bare (110) face of tungsten, WF6 adsorbed on a full inhibitor layer of aniline (bound by aniline → C6H6N* + ½ H2; 2.7 per nm²), supercell area of 1.48 nm² by r2SCAN+rVV10 (remark: the adsorbed precursor is ionized, so this holds only at about one per cell) => closest F···H contact, F of the molecule to H of an inhibitor 2.18 Å, vertical position of the precursor's W atom relative to the topmost non-hydrogen atom of the unperturbed layer, positive above 0.8 Å, Bader charge of the adsorbate -0.70 e